First-principles data

Crystal & Space group & Case & Functional & Remark & Ionization energy [eV] \\
\hline
bismuth oxysulphide & Pnnm, #58 & (001) face, 7.6 Å thick & hybrid DFT (HSE06) & - & 5.44 \\
NaAg2AsO4 & I-42m & (100) surface, 7.4 Å film & hybrid DFT (HSE06) & - & 6.73 \\
GaAlP2 & P21/m & (001) surface, 12.9 Å film & DFT (PBEsol) & - & 5.09 \\
sodium magnesium aluminum selenide NaMg2AlSe4 & I-42m, #121 & (100) face, 9.4 Å thick & DFT (PBEsol) & - & 5.73 \\
cesium chloride CsCl2 & I4/mmm, #139 & (100) face, 9.4 Å thick & DFT (PBEsol) & - & 5.94 \\
TaMoReS6 & - & neutral Mo-on-S antisite (next to 1 Re and 2 Ta) in a sheet, 27-atom cell & HSEsol & doubtful & 5.88 \\
stannite Ag2CdGeSe4 & - & (100) face, 14.7 Å thick & DFT (PBEsol) & - & 5.85 \\
CaBiO2I & I4mm, #107 & (100) face, 9.9 Å thick & HISS+SOC & - & 4.77 \\
β-RbCuC2 & - & (110) face, 9.5 Å thick & DFT (r2SCAN) & - & 4.43 \\
potassium sodium iridium hydride K2NaIrH6 & Fm-3m, #225 & (110) face, 8.5 Å thick & hybrid DFT (HSE06) & - & 5.06 \\
trimagnesium dibismuthide & - & thin film exposing the (0001) face, approximately 14 Å thick & BEEF-vdW & - & 5.18 \\
cubic barium calcium tungsten oxide & - & (110) face, 11.8 Å thick & r²SCAN+rVV10 & - & 5.31 \\
InSeF & C2/m, #12 & two-dimensional crystal, thickness 1 layer & HSEsol & - & 6.77 \\
Fr2VOF5 & I4mm, #107 & (100) face, 12.7 Å thick & hybrid DFT (HSE06) & - & 8.73 \\
Li2HCl & R-3m, #166 & (11-20) face, 8.3 Å thick & DFT (r2SCAN) & - & 5.51 \\
In4AlP2Sb3 & C2, #5 & (100) face, 9.7 Å thick & DFT (r2SCAN) & - & 4.54 \\
RhPCl2 & - & sheet & DFT (PBEsol) & doubtful & 6.95 \\
cesium potassium silver antimonide CsKAgSb & Ama2, #40 & (110) face, 10.2 Å thick & DFT (PBEsol) & - & 2.17 \\
Rb2ZrCl4Br2 & C2/m, #12 & (010) face, 14.5 Å thick & rev-vdW-DF2 & - & 7.08 \\
potassium sodium scandium fluoride K2NaScF6 & - & thin film exposing the (100) face, thickness ~12 Å, H replacing the outermost F atoms & DFT (r2SCAN) & - & 4.97 \\
potassium azide & R-3m, #166 & (11-20) face, 10.3 Å thick & hybrid DFT (HSE06) & - & 5.53 \\
vanadium titanium oxide V2Ti2O7 & P-1, #2 & (010) face, 15.0 Å thick & DFT (r2SCAN) & - & 5.54 \\
Ga5N2PAs2 & R3m, #160 & (11-20) face, 3.6 Å thick & DFT (PBEsol) & - & 5.58 \\
RbZnP & P63/mmc & (11-20) surface, 6.1 Å film & DFT (r2SCAN) & - & 3.77 \\